1. Zr8Re(110) slab (#12): r²SCAN surface energy σ 1.7 J m⁻²